DFT results

1. triclinic As4S3O in P1, triclinic: r2SCAN+D3(BJ) cell volume per atom 22 Å^3/atom